Calculations on Sc4SbTe3 (Cmmm) with BEEF-vdW yield a density of states within about 0.4 eV of the Fermi level of 0.732 states/eV per atom.

With HSE12s, we obtain for the neutral Al_Ni defect (site 2 of 4) in Ni7Al3 (C2/m) (supercell size: 30 atoms) a density of states within about 0.4 eV of the Fermi level of 0.346 states/eV per atom.

Calculations on the Co_Ni defect in MoPtNi4 (F-43m) (1 of 16 replaced) with HSEsol yield a density of states within about 0.4 eV of the Fermi level of 0.535 states/eV per atom.

With r2SCAN+rVV10+SOC, we obtain for Y2HfN3 (P-3m1) a density of states within about 0.4 eV of the Fermi level of 0.179 states/eV per atom.

Calculations on Ge substituting for Al (site 1 of 6) in TaNb3Al12 (P2/m) (1 in 24) with HSEsol yield a density of states within about 0.4 eV of the Fermi level of 0.146 states/eV per atom.

With AM05, we obtain for ordered In0.5Al0.5Ag3 (P4/mmm) a density of states within about 0.4 eV of the Fermi level of 0.290 states/eV per atom.

Calculations on the neutral V_Hf defect in Hf6In2N (Fm-3m) (supercell size: 36 atoms) with HSE12s yield a density of states within about 0.4 eV of the Fermi level of 0.626 states/eV per atom.

Calculations on V3Al (Pm-3n) with HSE12 yield a density of states within about 0.4 eV of the Fermi level of 0.602 states/eV per atom, a spin polarisation near the Fermi level of -48.37 % and a largest spin moment on one atom of 0.603 μB.

Calculations on the Sn_Al defect (site 4 of 4) in MnAl5 (P21/m) (1 of 30 replaced) with DFT (LDA) yield a density of states within about 0.4 eV of the Fermi level of 0.525 states/eV per atom.

With DFT-r2SCAN, we obtain for Pt4Pd3Al (Fmmm) a density of states within about 0.4 eV of the Fermi level of 0.918 states/eV per atom.

With BEEF-vdW, we obtain for the In_Sn defect (next to 1 Ag and 5 Sb) in AgSn5Sb4 (Fmmm) (1 of 15 replaced) a density of states within about 0.4 eV of the Fermi level of 0.487 states/eV per atom.

With r2SCAN+SOC, we obtain for ordered Sn0.5Si2.5Ge2C (P3m1) a density of states within about 0.4 eV of the Fermi level of 0.070 states/eV per atom.

With r2SCAN+D3(BJ)+SOC, we obtain for the neutral V_Si defect (8-fold site) in SrRh4Si3 (P4/mmm) (supercell size: 32 atoms) a density of states within about 0.4 eV of the Fermi level of 0.396 states/eV per atom.

With DFT-PBEsol, we obtain for RuNi5Cu2 (Immm) a density of states within about 0.4 eV of the Fermi level of 1.471 states/eV per atom, a spin polarisation near the Fermi level of -13.89 % and a largest spin moment on one atom of 0.430 μB.

Calculations on the Pd_Pt defect in Mg5Rh4Pt (P4/mmm) (1 of 4 replaced) with DFT-PBEsol yield a density of states within about 0.4 eV of the Fermi level of 0.617 states/eV per atom.

With SCAN, we obtain for Co2Pd (I4/mmm) a density of states within about 0.4 eV of the Fermi level of 0.775 states/eV per atom, a spin polarisation near the Fermi level of -63.62 % and a largest spin moment on one atom of 1.953 μB.